First-principles data

Within binary-encounter-Bethe (BEB) theory on G0W0 levels//ωB97X-D3(BJ), gaseous ZnCl(OCH2CF3) (name: chloro(2,2,2-trifluoroethoxo)zinc) (remark: not checked against measurements) is found to have a total ionisation cross section σ_ion for 12 eV electrons of 0.105 Å², a total ionisation cross section σ_ion for 15 eV electrons of 1.13 Å², a total ionisation cross section σ_ion for 20 eV electrons of 3.49 Å², a total ionisation cross section σ_ion for 30 eV electrons of 7.90 Å², a total ionisation cross section σ_ion for 50 eV electrons of 12.5 Å² and a total ionisation cross section σ_ion for 70 eV electrons of 14.1 Å². Within rev-vdW-DF2, HCl on the Al/Cu-terminated (101) facet of the θ phase of CuAl2 (remark: this method missed its lab check) is found to have an E_ad (negative = bound) of -0.26 eV. The band of the bend of OH bonded to two Al and Ru (the 3rd highest in wavenumber of 3 such; 2 modes per cell) at the reacting site after the step O-H* + Ru(EtCp)2 → O-Ru(EtCp)* + EtCpH on hydroxylated (0001) surface of α-Al2O3 at a bridging OH coverage of 15.3 nm⁻² (1.4 nm² cell) was studied in PBEsol (remark: such values missed their lab check in r2SCAN+rVV10; the product may have lower forms), where its ω_harm (intensity-weighted mean) equals 851 1/cm. Within LAK on r2SCAN geometries, a Zn atom (bonded to 3 O; to 4 O without the defect; 2.99 Å from the defect) at an O vacancy holding two H (charge +2; as one H on metal and a hydroxyl; the missing O was bonded to 3 In and 1 Zn; nearest metals In at 2.2 Å, In at 2.4 Å, Zn at 2.5 Å, In at 3.1 Å and In at 3.2 Å) in amorphous In-Ga-Zn-O (In:Ga:Zn = 1:3:6) (remark: such values missed their lab check; a learned potential made the glass) is found to have a zinc-67 quadrupolar coupling C_Q of 53.5 MHz.